formula & case & functional & result \\
\hline
gaseous CFBr⁺ & doublet, cation of: bromofluoromethylene & ωB97X-D3(BJ) & Hirshfeld charge q(C) 0.33 e; Hirshfeld charge q(F) 0.16 e; Hirshfeld charge q(Br) 0.51 e; spin population (Hirshfeld) of the carbon atom 0.66; spin population (Hirshfeld) of the fluorine atom 0.12; spin population (Hirshfeld) of the bromine atom 0.22 \\
gaseous CF4 & name: carbon tetrafluoride & ωB97X-D3(BJ) & Hirshfeld charge q(C) 0.29 e; q$_{Hirshfeld}$ per F atom -0.07 e \\
gaseous CHF3 & name: trifluoromethane & ωB97X-D3(BJ) & Hirshfeld charge q(C) 0.20 e; Hirshfeld charge q(H) 0.07 e; q$_{Hirshfeld}$ per F atom -0.09 e \\
gaseous CFClI⁻ & singlet, anion of: chlorofluoroiodomethyl radical & ωB97X-D3(BJ) & Hirshfeld charge q(C) -0.16 e; Hirshfeld charge q(F) -0.13 e; Hirshfeld charge q(Cl) -0.26 e; Hirshfeld charge q(I) -0.45 e \\
gaseous CClI3⁺ & doublet, rearranged, cation of: chlorotriiodomethane & ωB97X-D3(BJ) & Hirshfeld charge q(C) -0.08 e; Hirshfeld charge q(Cl) 0.09 e; least positive iodine partial atomic charge (Hirshfeld) 0.19 e; Hirshfeld charge of the most positive iodine atom 0.40 e; spin population (Hirshfeld) of the carbon atom 0.03; spin population (Hirshfeld) of the chlorine atom 0.00 \\
gaseous HNC⁺ & doublet, cation of: hydrogen isocyanide & ωB97X-D3(BJ) & Hirshfeld charge q(C) 0.58 e; Hirshfeld partial charge on the NH unit 0.42 e; spin population (Hirshfeld) of the carbon atom 1.05; Hirshfeld spin density on the NH group -0.05 \\
gaseous CH2I⁺ & singlet, cation of: iodomethyl radical & ωB97X-D3(BJ) & Hirshfeld charge q(C) 0.13 e; q$_{Hirshfeld}$ per H atom 0.14 e; Hirshfeld charge q(I) 0.60 e \\
gaseous CFCl2⁺ & singlet, cation of: dichlorofluoromethyl radical & ωB97X-D3(BJ) & Hirshfeld charge q(C) 0.27 e; Hirshfeld charge q(F) 0.09 e; q$_{Hirshfeld}$ per Cl atom 0.32 e \\
gaseous CFCl2 & name: dichlorofluoromethyl radical & ωB97X-D3(BJ) & Hirshfeld charge q(C) 0.05 e; Hirshfeld charge q(F) -0.06 e; q$_{Hirshfeld}$ per Cl atom 0.01 e; spin population (Hirshfeld) of the carbon atom 0.62; spin population (Hirshfeld) of the fluorine atom 0.10; per-atom Cl Hirshfeld spin population 0.14 \\
gaseous CF & name: carbon monofluoride & ωB97X-D3(BJ) & Hirshfeld charge q(C) 0.00 e; Hirshfeld charge q(F) 0.00 e; spin population (Hirshfeld) of the carbon atom 0.86; spin population (Hirshfeld) of the fluorine atom 0.14 \\